{"compound": "HCOOH* dissociating to COOH* + H* on Ru(0001) at 1.3 chd/nm²", "system": "1.59 nm² cell, chd: 1,3-cyclohexadiene", "method": "harmonic transition-state theory on rev-vdW-DF2", "remark": "this method missed its lab check on clean surfaces' barriers; the search may have missed a lower arrangement of the layer; any barrier to entering the layer is left out", "log10 of the reaction probability per collision from the gas (300 °C, if the layer doesn't block it)": 0.0}
{"compound": "bond scission in MoI4* giving MoI3* + I* on Si-terminated tetragonal MoSi2(112) after adsorption of an additional 16.9 Si atoms nm⁻²", "system": "1.24 nm² cell", "method": "harmonic transition-state theory on RPBE//rev-vdW-DF2", "remark": "the layer has a lower arrangement that the search missed; the surface itself rearranges; counts from the reactant's rearranged layer; may be too fast, as any rise to the separated fragments isn't counted", "log10 of the reaction probability per collision from the gas (300 °C)": 0.0}
{"compound": "reaction Ti(CH3)2Cp2* → Ti(CH2)(CH3)Cp2* + H* on Si-terminated C54-TiSi2(111) precovered with 2.8 (Cp) per nm²", "system": "1.82 nm² cell", "method": "harmonic transition-state theory on RPBE//rev-vdW-DF2", "remark": "the layer rearranges into a higher form than its reference, and a lower one may exist; any barrier to entering the layer is left out; may be too fast, as any rise to the separated fragments isn't counted", "log10 of the reaction probability per collision from the gas (300 °C, if the layer doesn't block it)": -27.4}
{"compound": "the reaction CH3CH(CH3)OH* → CH3CH(CH2)OH* + H* on Mo(110) precovered with 1.7 PhEt per nm²", "system": "1.75 nm² cell, PhEt: ethylbenzene", "method": "harmonic transition-state theory on rev-vdW-DF2", "remark": "this method missed its lab check on clean surfaces' barriers; the search may have missed a lower arrangement of the layer; any barrier to entering the layer is left out; may be too fast, as any rise to the separated fragments isn't counted", "log10 of the reaction probability per collision from the gas (300 °C, if the layer doesn't block it)": -2.9}
{"compound": "elementary step RhCl(CO)2* → RhCl(CO)* + CO* over Rh(111) in the presence of 5.0 preadsorbed C2H5 species per nm²", "system": "1.01 nm² cell", "method": "harmonic transition-state theory on optB88-vdW//rev-vdW-DF2", "remark": "the same calculation in rev-vdW-DF2 missed its lab check on clean surfaces' barriers; the saddle has no imaginary mode on a rigid slab; may be too fast, as any rise to the separated fragments isn't counted", "log10 of the reaction probability per collision from the gas (300 °C, if the layer doesn't block it)": 0.0}
{"compound": "the reaction Zn(C2H5)2* → Zn(C2H5)* + C2H5* on Ir(111) precovered with 3.1 acac per nm²", "system": "1.61 nm² cell, acac: acetylacetonate", "method": "harmonic transition-state theory on RPBE//rev-vdW-DF2", "remark": "the layer has a lower arrangement that the search missed; the layer rearranges into a higher form than its reference, and a lower one may exist; the search may have missed a lower arrangement of the layer; getting through the layer probably has a higher barrier; may be too fast, as any rise to the separated fragments isn't counted", "log10 of the reaction probability per collision from the gas (300 °C, if the layer doesn't block it)": -28.1}
{"compound": "the reaction Ru(chd)(CO)3* → Ru(cyclo[CH2CHCHCHCHCH])(CO)3* + H* on Al-terminated RuAl(100) precovered with 22.3 Ru per nm²", "system": "1.61 nm² cell, chd: 1,3-cyclohexadiene", "method": "harmonic transition-state theory on RPBE//rev-vdW-DF2", "remark": "the program warned about an electronic state; the layer rearranges into a higher form than its reference, and a lower one may exist; the search may have missed a lower arrangement of the layer; may be too fast, as any rise to the separated fragments isn't counted; further bonds break past the saddle", "log10 of the reaction probability per collision from the gas (300 °C)": 0.0}
{"compound": "AlCl3* → AlCl2* + Cl* over Al-terminated Al3Ti(110) in the presence of 3.6 CH3CH(CH3)O per nm²", "system": "1.4 nm² cell", "method": "harmonic transition-state theory on RPBE//rev-vdW-DF2", "remark": "the layer rearranges into a higher form than its reference, and a lower one may exist; no saddle was found on the path; may be too fast, as any rise to the separated fragments isn't counted", "log10 of the reaction probability per collision from the gas (300 °C, if the layer doesn't block it)": -5.4}
{"compound": "Ni(CH2CHCH2)2* → Ni(CH2CHCH2)(CH2CHCH)* + H* on Ni-precovered, Si-terminated NiSi2(111) (15.6 Ni/nm²)", "system": "1.15 nm² cell", "method": "harmonic transition-state theory on optB88-vdW//rev-vdW-DF2", "remark": "the same calculation in rev-vdW-DF2 missed its lab check on clean surfaces' barriers; the barrier may be too low, as DFT didn't follow the whole path; may be too fast, as any rise to the separated fragments isn't counted", "log10 of the reaction probability per collision from the gas (300 °C)": 0.0}
{"compound": "reaction NiCp(NO)* → Ni(cyclo[CCHCHCHCH])(NO)* + H* on Al/Ni-terminated NiAl(110) precovered with 10.7 H per nm²", "system": "0.94 nm² cell", "method": "harmonic transition-state theory on RPBE//rev-vdW-DF2", "remark": "the barrier may be too high, as the path starts above the reactants' lowest state; the layer rearranges into a higher form than its reference, and a lower one may exist; may be too fast, as any rise to the separated fragments isn't counted", "log10 of the reaction probability per collision from the gas (300 °C, if the layer doesn't block it)": -23.5}
{"compound": "bond scission in AlCl3* forming AlCl2* + Cl* on Al-terminated θ-CuAl2(001) after preadsorption of 6.8 I atoms nm⁻²", "system": "1.46 nm² cell", "method": "harmonic transition-state theory on optB88-vdW//rev-vdW-DF2", "remark": "the same calculation in rev-vdW-DF2 missed its lab check on clean surfaces' barriers; the saddle has no imaginary mode on a rigid slab; the surface itself rearranges; the layer rearranges into a higher form than its reference, and a lower one may exist; any barrier to entering the layer is left out; may be too fast, as any rise to the separated fragments isn't counted", "log10 of the reaction probability per collision from the gas (300 °C, if the layer doesn't block it)": -7.1}
{"compound": "reaction AlH(CH3)2* → Al(CH3)2* + H* on Al-terminated γ-TiAl(110) precovered with 8.8 Cl per nm²", "system": "1.37 nm² cell", "method": "harmonic transition-state theory on rev-vdW-DF2", "remark": "this method missed its lab check on clean surfaces' barriers; the layer has a lower arrangement that the search missed; the surface itself rearranges; counts from the reactant's rearranged layer; the top may be too high, as its layer is in a higher form than the reactant's; the search may have missed a lower arrangement of the layer; may include a further rebuilding of the surface; the layer is metastable; any barrier to entering the layer is left out", "log10 of the reaction probability per collision from the gas (300 °C, if the layer doesn't block it)": 0.0}
{"compound": "Si3H8* dissociation to SiH3SiHSiH3* and H* on the Ni/Si-terminated NiSi(111) surface at a preadsorbed Cl coverage of 6.9 nm⁻²", "system": "1.16 nm² cell", "method": "harmonic transition-state theory on rev-vdW-DF2", "remark": "this method missed its lab check on clean surfaces' barriers; no saddle was found on the path", "log10 of the reaction probability per collision from the gas (300 °C, if the layer doesn't block it)": -8.6}
{"compound": "Si3H8* → SiH3SiH2SiH2* + H* on I-precovered, Si-terminated NbSi2(10-12) (5.2 I/nm²)", "system": "1.53 nm² cell", "method": "harmonic transition-state theory on rev-vdW-DF2", "remark": "this method missed its lab check on clean surfaces' barriers; the surface itself rearranges; the layer rearranges into a higher form than its reference, and a lower one may exist; any barrier to entering the layer is left out; no saddle, as the path falls straight to the products", "log10 of the reaction probability per collision from the gas (300 °C, if the layer doesn't block it)": -1.4}
{"compound": "the reaction cyclo[C(CH3)(SiI3)CHCHCHCH]* → (MeCp)* + SiI3* on Si-terminated HfSi(210) (axes b < c < a)", "method": "harmonic transition-state theory on rev-vdW-DF2", "remark": "this method missed its lab check on barriers; it probably has a faster way to split; further bonds break past the saddle", "log10 of the reaction probability per collision from the gas (300 °C)": 0.0}
{"compound": "the reaction SiH3N(CH3)2* → SiH2N(CH3)2* + H* on Ni-terminated δ-Ni2Si(100) (axes b < a < c) precovered with 3.8 N(CH3)2 per nm²", "system": "1.05 nm² cell", "method": "harmonic transition-state theory on RPBE//rev-vdW-DF2", "remark": "the surface itself rearranges; the layer rearranges into a higher form than its reference, and a lower one may exist; may be too fast, as any rise to the separated fragments isn't counted", "log10 of the reaction probability per collision from the gas (300 °C, if the layer doesn't block it)": -9.3}